A (100)-oriented surface of tetragonal LaNi2BiSb [P4/nmm, tetragonal] (thickness t = 9.1 Å) was studied in r2SCAN, where its density of states within about 0.2 eV of the Fermi level equals 0.618 states/eV per atom. Within r2SCAN, trigonal TiNiAl2 [P3m1, trigonal] is found to have a density of states within about 0.2 eV of the Fermi level of 0.490 states/eV per atom and a mean Fermi velocity of 2.145 10⁵ m/s. The (110) surface of Zr3RhN [Cmcm] (12.5 Å film) was studied in r2SCAN+SOC, where its density of states within about 0.2 eV of the Fermi level equals 0.679 states/eV per atom. A (10-10)-oriented surface of hexagonal MgYAl [P63/mmc, hexagonal] (thickness t = 8.7 Å) was studied in r2SCAN+SOC, where its density of states within about 0.2 eV of the Fermi level equals 0.965 states/eV per atom. Within HSEsol+SOC, tetragonal CaY2Cu [P4/mmm, tetragonal] is found to have a density of states within about 0.2 eV of the Fermi level of 0.637 states/eV per atom and a mean Fermi velocity of 3.720 10⁵ m/s. Within r2SCAN, a (10-11)-oriented surface of rhombohedral Sc2C (discandium carbide) [R-3m, rhombohedral] (thickness t = 14.1 Å) is found to have a density of states within about 0.2 eV of the Fermi level of 0.785 states/eV per atom. Within PBEsol, the (100) surface of Rh3Pt7 [C2/m] (6.9 Å film) (remark: doubtful) is found to have a density of states within about 0.2 eV of the Fermi level of 1.867 states/eV per atom. A (001)-oriented surface of monoclinic PdNi [C2/m, monoclinic] (thickness t = 13.0 Å) was studied in r2SCAN, where its density of states within about 0.2 eV of the Fermi level equals 0.978 states/eV per atom, its spin polarisation near the Fermi level equals -74.91 % and its largest spin moment on one atom equals 0.958 μB. Within SG4, hexagonal RuB (ruthenium monoboride) [P63/mmc, hexagonal] is found to have a density of states within about 0.2 eV of the Fermi level of 0.258 states/eV per atom and a mean Fermi velocity of 6.633 10⁵ m/s. A (001)-oriented surface of orthorhombic Pd8AuIn2 [Immm, orthorhombic] (thickness t = 12.0 Å) was studied in PBEsol, where its density of states within about 0.2 eV of the Fermi level equals 0.783 states/eV per atom. CaAg2GeSi [I4mm] was studied in r2SCAN-L, where its density of states within about 0.2 eV of the Fermi level equals 0.281 states/eV per atom. Within r2SCAN, B20 PtAl [P213, cubic] is found to have a density of states within about 0.2 eV of the Fermi level of 0.197 states/eV per atom. A (100)-oriented slab of ZrNb2C2 (roughly 10 angstroms thick, using the ordered phase's crystallographic axes) was studied in v2-sregTM, where its density of states within about 0.2 eV of the Fermi level equals 0.426 states/eV per atom. Within r2SCAN, a (100)-oriented surface of orthorhombic AgPSe [Pnma, orthorhombic] (thickness t = 6.1 Å) is found to have a density of states within about 0.2 eV of the Fermi level of 0.166 states/eV per atom. Within MS-B86bl, the (100) surface of Y2Mo2Ge2C [C2/m] (13.7 Å film) is found to have a density of states within about 0.2 eV of the Fermi level of 0.448 states/eV per atom. Within PBEsol, a (100)-oriented surface of tetragonal AuAg8 [I4/mmm, tetragonal] (thickness t = 8.6 Å) is found to have a density of states within about 0.2 eV of the Fermi level of 0.318 states/eV per atom. Within BEEF-vdW, a (10-10)-oriented surface of hexagonal Mg3La3PdIn2 [P-62m, hexagonal] (thickness t = 13.2 Å) is found to have a density of states within about 0.2 eV of the Fermi level of 1.213 states/eV per atom. A 2D form of monoclinic HfTiVSe6 [Cm, monoclinic] (2L) was studied in HSE06+D3(BJ), where its density of states within about 0.2 eV of the Fermi level equals 0.192 states/eV per atom, its spin polarisation near the Fermi level equals 33.70 % and its largest spin moment on one atom equals 1.711 μB. Within HSE06, the (001) surface of ZrMoGe [Pnma] (16.6 Å film) is found to have a density of states within about 0.2 eV of the Fermi level of 0.454 states/eV per atom. Within r2SCAN, rhombohedral In4GaTe3Se2 [R3m, rhombohedral] (remark: doubtful) is found to have a density of states within about 0.2 eV of the Fermi level of 0.368 states/eV per atom. A (100)-oriented surface of tetragonal MgPt5Ag2 [I4/mmm, tetragonal] (thickness t = 5.9 Å) was studied in r2SCAN, where its density of states within about 0.2 eV of the Fermi level equals 0.846 states/eV per atom. A (11-20)-oriented surface of trigonal SrMgZn2Si2 [P-3m1, trigonal] (thickness t = 6.3 Å) was studied in PBEsol, where its density of states within about 0.2 eV of the Fermi level equals 0.553 states/eV per atom. Within LDA, a (10-10)-oriented slab of ScCoGe (about 11 Å thick, orientation given in the ordered crystal's axes, with yttrium in place of the outermost scandium) is found to have a density of states within about 0.2 eV of the Fermi level of 0.858 states/eV per atom. A (10-10)-oriented slab of PtAg5 (~13 Å slab cut parallel to {11-20} of the hexagonal parent structure, with Hg occupying the outermost Ag sites) was studied in r2SCAN, where its density of states within about 0.2 eV of the Fermi level equals 0.296 states/eV per atom. A (110)-oriented surface of cubic MgPtPdAl [F-43m, cubic] (thickness t = 4.4 Å) was studied in PBEsol, where its density of states within about 0.2 eV of the Fermi level equals 0.470 states/eV per atom. cubic NbMo3 [Fm-3m, cubic] was studied in LDA, where its density of states within about 0.2 eV of the Fermi level equals 0.542 states/eV per atom and its mean Fermi velocity equals 6.721 10⁵ m/s. Within HSE06, orthorhombic Sc3GaO [Cmcm, orthorhombic] is found to have a density of states within about 0.2 eV of the Fermi level of 0.504 states/eV per atom. A (11-20)-oriented surface of trigonal BaSbAs [P3m1, trigonal] (thickness t = 14.4 Å) was studied in r2SCAN+SOC, where its density of states within about 0.2 eV of the Fermi level equals 0.430 states/eV per atom. Within HISS, a (110)-oriented surface of cubic Sc2IrCo [Fm-3m, cubic] (thickness t = 4.4 Å) is found to have a density of states within about 0.2 eV of the Fermi level of 0.539 states/eV per atom, a spin polarisation near the Fermi level of 8.04 % and a largest spin moment on one atom of 1.858 μB. tetragonal CeCoSb2 [P4/nmm, tetragonal] was studied in v2-sregTM (remark: doubtful), where its density of states within about 0.2 eV of the Fermi level equals 0.939 states/eV per atom, its spin polarisation near the Fermi level equals -36.35 % and its largest spin moment on one atom equals 1.165 μB. Within MVS, the (001) surface of Ta2Nb2Ru [I4/mmm] (16.3 Å film) is found to have a density of states within about 0.2 eV of the Fermi level of 1.163 states/eV per atom. tetragonal Ru3ZnSi2 [P4/mmm, tetragonal] was studied in PBEsol, where its density of states within about 0.2 eV of the Fermi level equals 0.642 states/eV per atom, its shear modulus (Hill average) equals 108.9 GPa, its Young's modulus (Hill average) equals 284.1 GPa, its elastic constant C11 equals 418.9 GPa, its elastic constant C12 equals 174.7 GPa and its elastic constant C13 equals 157.7 GPa.